crystal & symmetry & case & method & result \\
\hline
IrCo3 & C2/m & - & DFT-PBEsol & density of states within about 0.2 eV of the Fermi energy 1.514 states/eV per atom; average electron speed at the Fermi level 2.643 10⁵ m/s; electron spin polarization in an energy window around EF -15.93 %; largest local spin magnetic moment μ_spin 1.520 Bohr magnetons \\
Os4Rh5 & I4/mmm & on the lattice of Os4Pt5 & DFT-PBEsol & density of states within about 0.2 eV of the Fermi energy 0.880 states/eV per atom; Hill shear modulus 170.8 GPa; modulus of elasticity (Hill average) 416.7 GPa; elastic stiffness coefficient c11 472.0 GPa; elastic stiffness coefficient c12 103.4 GPa; elastic stiffness coefficient c13 160.8 GPa \\
YRu2BP & #63 & - & DFT-r2SCAN & density of states within about 0.2 eV of the Fermi energy 0.448 states/eV per atom; Hill shear modulus 75.17 GPa; modulus of elasticity (Hill average) 199.5 GPa; isotropic Poisson ratio (VRH) 0.327; polycrystalline longitudinal sound velocity 6.294 km/s; polycrystalline transverse sound velocity 3.192 km/s \\
PuIr3B2 & #191 & - & DFT-PBEsol & density of states within about 0.2 eV of the Fermi energy 1.077 states/eV per atom; electron spin polarization in an energy window around EF 87.98 %; largest local spin magnetic moment μ_spin 4.801 Bohr magnetons \\
V2MoSi2 & P4/mbm & - & DFT-HSE06 & density of states within about 0.2 eV of the Fermi energy 0.488 states/eV per atom \\
Pb2In2S3Po2 & #164 & biaxially strained by +2.4% in the (0001) plane & rVV10 & density of states within about 0.2 eV of the Fermi energy 0.136 states/eV per atom \\
WMoNi2 & #123 & same cell size and shape as WMoRu2 & HSE12s & density of states within about 0.2 eV of the Fermi energy 0.659 states/eV per atom; average electron speed at the Fermi level 5.641 10⁵ m/s \\
Co5Cu3 & #166 & biaxially strained by +2.25% in the (0001) plane, cell otherwise fixed & BEEF-vdW & density of states within about 0.2 eV of the Fermi energy 1.122 states/eV per atom; electron spin polarization in an energy window around EF -74.17 %; largest local spin magnetic moment μ_spin 1.679 Bohr magnetons \\
tetragonal Cr2B & - & biaxially strained by +1% in the (001) plane & DFT-HSE06 & density of states within about 0.2 eV of the Fermi energy 0.374 states/eV per atom; strain energy 3.348 meV per atom; half-trace of the in-plane stress tensor (compression negative) 5.919 GPa \\
V2IrRh & #65 & shear strain of +5.4% between the [100] and [001] directions & DFT-r2SCAN & density of states within about 0.2 eV of the Fermi energy 0.570 states/eV per atom; strain energy 9.523 meV per atom; shear stress 4.162 GPa \\
Ge2Sn3C3 & #6 & uniaxial ε_[100] = +1.5%, ε⊥ = 0 & DFT-r2SCAN & density of states within about 0.2 eV of the Fermi energy 0.048 states/eV per atom; strain energy 1.999 meV per atom; uniaxial stress (+ tensile, − compressive) 2.500 GPa \\
Zr2V2B3 & C2/m & - & DFT-r2SCAN & density of states within about 0.2 eV of the Fermi energy 0.576 states/eV per atom \\
NbSiC2 & P63mc & - & SCAN & density of states within about 0.2 eV of the Fermi energy 0.380 states/eV per atom \\
cubic Laves phase UOs2 & - & - & PBEsol+U & density of states within about 0.2 eV of the Fermi energy 1.974 states/eV per atom; electron spin polarization in an energy window around EF 11.71 %; largest local spin magnetic moment μ_spin 1.130 Bohr magnetons \\
L12 Pt3Ga & - & shear strain of +6.75% between the [110] and [001] directions & DFT-r2SCAN & density of states within about 0.2 eV of the Fermi energy 0.618 states/eV per atom; average electron speed at the Fermi level 3.744 10⁵ m/s; strain energy 21.90 meV per atom; shear stress 6.891 GPa \\
Mg2LaAs2 & #164 & biaxially strained by +4.5% in the (0001) plane & DFT-r2SCAN & density of states within about 0.2 eV of the Fermi energy 0.438 states/eV per atom; half-trace of the in-plane stress tensor (compression negative) 4.587 GPa \\